C₃Ca₃IrN₃ [P6₃/m, #176], for T = 300 K
functional: DFT-r2SCAN
lattice contribution to the thermal conductivity along a within one grain of size 100 nm: 1.2 W/m-K
phonon thermal conductivity in the b direction inside one 100 nm grain: 1.2 W/m-K
phonon thermal conductivity in the c direction inside one 100 nm grain: 2.6 W/m-K

Hf2ZrPt4Sb4 [I-42m], at 600 K
functional: DFT-r2SCAN
lattice contribution to the thermal conductivity along a within one grain of size 100 nm: 2.6 W/m-K
phonon thermal conductivity in the b direction inside one 100 nm grain: 2.6 W/m-K
phonon thermal conductivity in the c direction inside one 100 nm grain: 2.2 W/m-K

CuZn2GaTe4 [I-42m], at 600 K
functional: r²SCAN+rVV10
lattice contribution to the thermal conductivity along a within one grain of size 100 nm: 3.1 W/m-K
phonon thermal conductivity in the b direction inside one 100 nm grain: 3.1 W/m-K
phonon thermal conductivity in the c direction inside one 100 nm grain: 2.9 W/m-K

Mo₂O₅ (molybdenum pentoxide) [Pmmn, #59], for T = 300 K
functional: r²SCAN+U+rVV10
lattice contribution to the thermal conductivity along a within one grain of size 100 nm: 8.9 W/m-K
phonon thermal conductivity in the b direction inside one 100 nm grain: 5.8 W/m-K
phonon thermal conductivity in the c direction inside one 100 nm grain: 6.1 W/m-K

GeO₁₂Pb₂Se₄ [P2₁/c, #14], for T = 600 K
functional: DFT-r2SCAN
lattice contribution to the thermal conductivity along a within one grain of size 100 nm: 0.95 W/m-K
phonon thermal conductivity in the b direction inside one 100 nm grain: 0.75 W/m-K
phonon thermal conductivity in the c direction inside one 100 nm grain: 0.99 W/m-K

La4O4SeS2 [Amm2], at 600 K
functional: DFT-r2SCAN
lattice contribution to the thermal conductivity along a within one grain of size 100 nm: 2.8 W/m-K
phonon thermal conductivity in the b direction inside one 100 nm grain: 3.2 W/m-K
phonon thermal conductivity in the c direction inside one 100 nm grain: 1.3 W/m-K

vuagnatite (AlCaHO₅Si), for T = 600 K
functional: DFT-r2SCAN
lattice contribution to the thermal conductivity along a within one grain of size 100 nm: 3.6 W/m-K
phonon thermal conductivity in the b direction inside one 100 nm grain: 3.1 W/m-K
phonon thermal conductivity in the c direction inside one 100 nm grain: 4.2 W/m-K

WMoSe2S2 [P3m1], at 600 K
functional: r²SCAN+rVV10
lattice contribution to the thermal conductivity along a within one grain of size 100 nm: 21 W/m-K
phonon thermal conductivity in the b direction inside one 100 nm grain: 21 W/m-K
phonon thermal conductivity in the c direction inside one 100 nm grain: 0.24 W/m-K

CEr₂N₂O₂ [P3̄m1, #164], for T = 600 K
functional: DFT-r2SCAN
lattice contribution to the thermal conductivity along a within one grain of size 100 nm: 3.8 W/m-K
phonon thermal conductivity in the b direction inside one 100 nm grain: 3.8 W/m-K
phonon thermal conductivity in the c direction inside one 100 nm grain: 2.5 W/m-K

K₃S₆ScY₂ [C2/m, #12], for T = 600 K
functional: r²SCAN+rVV10
lattice contribution to the thermal conductivity along a within one grain of size 100 nm: 2.0 W/m-K
phonon thermal conductivity in the b direction inside one 100 nm grain: 1.9 W/m-K
phonon thermal conductivity in the c direction inside one 100 nm grain: 1.2 W/m-K

AgGaHg₂S₄ [I4̄2m, #121], for T = 300 K
functional: DFT-r2SCAN
lattice contribution to the thermal conductivity along a within one grain of size 100 nm: 0.40 W/m-K
phonon thermal conductivity in the b direction inside one 100 nm grain: 0.40 W/m-K
phonon thermal conductivity in the c direction inside one 100 nm grain: 0.27 W/m-K

ordered Mg₀.₂₅Cd₀.₇₅O [Cmmm, #65], for T = 300 K
functional: DFT-r2SCAN
lattice contribution to the thermal conductivity along a within one grain of size 100 nm: 3.2 W/m-K
phonon thermal conductivity in the b direction inside one 100 nm grain: 2.9 W/m-K
phonon thermal conductivity in the c direction inside one 100 nm grain: 3.4 W/m-K